Simulation summary

Compound, Case, Functional, Remark, Result
V_O + 2F defect close to the orthorhombic Hf0.5Zr0.5O2(100)/amorphous Al2O3 interface, "0.0 Å deep in a-Al2O3, measured from interface 1", r²SCAN, one site in one model; a metastable level in HSE06; the glass itself may hold the carrier; includes a wider rearrangement of the stack; the same calculation in HSE06 missed its lab check, position of the +1/0 level above the valence-band top of orthorhombic Hf0.5Zr0.5O2 0.69 eV
V_O + 2H defect close to the orthorhombic Hf0.5Zr0.5O2(100)/amorphous SiO2 interface, "5.7 Å deep in a-SiO2, measured from interface 1", r²SCAN, one site in one model; one charge is only metastable; includes a wider rearrangement of the stack; the same calculation in HSE06 missed its lab check, position of the +2/+1 level above the valence-band top of orthorhombic Hf0.5Zr0.5O2 4.76 eV